DFT results

Within vdW-DF-cx, the point defect Nb_Hf (site 1 of 2) in HfSnS4 in P3m1, trigonal (1 in 6) (remark: doubtful: it includes the strain energy of another functional's geometry) is found to have a substitution energy of 2.28 eV.

The point defect In_Sr (6-fold site) in tristrontium silicate in P4/ncc, tetragonal (1 in 12) was studied in PBEsol, where its substitution energy equals 4.49 eV.

The point defect Pd_Co in MoRu10Co in R-3, rhombohedral (1 in 4) was studied in r2SCAN, where its substitution energy equals -0.28 eV.

Within r²SCAN+rVV10, the point defect Cu_Pd in Mg2PdO4 in Cmmm, orthorhombic (1 in 4) is found to have a substitution energy of 0.63 eV.

The point defect Ca_Mg in MgGa2Se2Te2 in P1, triclinic (1 in 5) was studied in PBEsol, where its substitution energy equals -0.86 eV.

Within PBEsol, the point defect Mg_Zn in CdHgZn2Te4 in Pmm2, orthorhombic (1 in 8) is found to have a substitution energy of -0.84 eV.

Within r²SCAN+SOC, As substituting for N (site 1 of 2) in Ti2NbMo3N6 in R3 (1 in 24) (remark: doubtful: it includes the strain energy of another functional's geometry) is found to have a substitution energy of 4.55 eV.

Cl substituting for S in CuIn2AsS2 in I-4m2 (1 in 10) was studied in HSE06 (remark: doubtful: it includes the strain energy of another functional's geometry), where its substitution energy equals 0.67 eV.

The point defect Sn_Ga (5-fold site) in KGa3 in F222, orthorhombic (1 in 18) was studied in HSE06 (remark: doubtful: it includes the strain energy of another functional's geometry), where its substitution energy equals 0.65 eV.

A vanadium dopant on a Zr site in MgZrNb2O8 in P2, monoclinic (1 in 4) was studied in r2SCAN, where its substitution energy equals 3.70 eV.

Within PET-OMat-S (machine-learned potential), Te substituting for Se (3-fold site) in SrMo6Se8 in R-3 (1 in 16) is found to have a substitution energy of 0.95 eV.

Within r2SCAN, Zn substituting for Ga in chalcopyrite CuGaTe2 in I-42d (1 in 8) is found to have a substitution energy of 0.03 eV.

Ta substituting for Bi in MgBi2O6 in P42/mnm (1 in 8) was studied in r²SCAN+rVV10, where its substitution energy equals -7.46 eV.

Rh substituting for Co (8-fold site) in Co3Cu2Al8 in Cmmm (1 in 6) was studied in r2SCAN, where its substitution energy equals -1.36 eV.

The point defect W_Ta in KLa2TaO6 in R3, rhombohedral (1 in 4) was studied in PBEsol, where its substitution energy equals 3.36 eV.

Within MACE-MPA-0 (machine-learned potential), the point defect Pb_In in indium(I) selenide in P6_3/mmc, hexagonal (1 in 16) is found to have a substitution energy of 0.21 eV.

Within r2SCAN, the point defect In_Si in Y4SiPTe2 in P2/m, monoclinic (1 in 4) is found to have a substitution energy of 1.50 eV.

Within r²SCAN+D3(BJ), the point defect Te_Se (site 8 of 9) in VPt4SSe9 in P3m1, trigonal (1 in 27) (remark: doubtful: the cells may differ in a second way, such as a distortion that only some of them made, so their differences needn't come from the stated change) is found to have a substitution energy of 0.16 eV.

The point defect Zr_Pd (site 1 of 2) in D022 NbPd3 (1 in 27) was studied in r²SCAN-L (remark: doubtful: it includes the strain energy of another functional's geometry), where its substitution energy equals 0.50 eV.

Within r²SCAN+rVV10, the point defect Li_Si in Hf5Si3 in P6_3/mcm, hexagonal (1 in 12) (remark: doubtful: it includes the strain energy of another functional's geometry) is found to have a substitution energy of 3.39 eV.

Sb substituting for S (next to 2 Sn and 1 Zr) in a sheet of ZrSnS2Te2 (1 in 12) was studied in PBEsol, where its substitution energy equals 1.83 eV.

Within SOGGA, the point defect La_Sr in SrCa2Zn2 in C2/m, monoclinic (1 in 5) (remark: doubtful: it includes the strain energy of another functional's geometry) is found to have a substitution energy of 0.41 eV.

Sn substituting for Ge in ScNi9Ge2 in P4/mmm (1 in 8) was studied in LDA (remark: doubtful: it includes the strain energy of another functional's geometry), where its substitution energy equals 0.84 eV.

The point defect Bi_Te (site 1 of 2) in Cd7S2Se3Te2 in Cm, monoclinic (1 in 6) was studied in r2SCAN, where its substitution energy equals 1.98 eV.